Simulation summary

## F8InLi2Ni (#65), at 3 gigapascals
HSE06 results
lattice constant a: 6.425 Å
lattice constant b: 6.453 Å
lattice constant c: 6.242 Å
density: 4.356 g/cm³
mean distance to the nearest neighbour: 1.906 Å
shortest distance from Ni to its first shell of neighbours: 1.769 Å

## BaLuTe2F (P4/mmm)
HSE06 results
calculated smallest direct gap: 1.566 eV
shear modulus (Hill average): 29.43 GPa
Young's modulus (Hill average): 73.67 GPa
elastic constant C11: 103.7 GPa
elastic constant C12: 25.23 GPa
elastic constant C13: 12.84 GPa